DFT results

According to r²SCAN with HSE06 band edges, a substitutional N impurity at the O site (NO) in cubic barium stannate has a 0–0 transition energy for hole capture starting from charge state -1 of 2.30 eV, a Franck–Condon shift for hole capture at charge -1 of 0.86 eV, an avg. phonon energy (h⁺ capture at q = -1) of 46 meV, a lower bound on the Huang–Rhys factor S for hole capture in charge state -1 of 18.8, a classical barrier ΔE$_b$ for non-radiative hole capture in the -1 charge state of 0.60 eV and a peak photon energy emitted if hole capture by the -1 charge state is radiative of 1.44 eV.